DFT results

Crystal	System	Method	Remark	(−/0) acceptor level above the valence band [eV]
a-Al40O60	Sr substitutional on Al, mean over sites	DFT (r2SCAN)	the same calculation in HSE06 failed its lab check; a learned potential made the glass	0.35